Computed values

Crystal	Space group	Case	Functional	Remark	Highest optical phonon frequency at Γ [cm^-1]
Ge1 Nb1	F-43m, no. 216	-	rev-vdW-DF2	without LO-TO splitting	250
As4 Cs1 Nd1 Ni4	C2/m, no. 12	-	MACE-MPA-0 (machine-learned potential)	without LO-TO splitting	234
ordered W0.25Mo0.75S2	P-6m2, no. 187	-1.6% biaxial strain in the (0001) plane	GFN1-xTB (tight binding)	doubtful: it relaxed to a cell whose proportions differ from the given one's by over 8%; without LO-TO splitting	455
Ga3AsSb2	I-4m2	+2.4% uniaxial strain along [001]	MACE-MPA-0+D3(BJ) (machine-learned potential)	without LO-TO splitting	234
Ga2 Ge2 O5	P-3m1, no. 164	-	DFT-LDA	without LO-TO splitting	525
N2 Ta1 V1	Pmm2, no. 25	-	DFT (PBE)	without LO-TO splitting	628
As1 Ga3 P1 Sb1	P3m1, no. 156	on the lattice of In3PAsSb	DFT (PBEsol)	without LO-TO splitting	263
Hf2 O8 Sc1 Ta1	I-4, no. 82	+3% biaxial strain in the (001) plane, other dimensions held	DFT (PBEsol)	without LO-TO splitting	769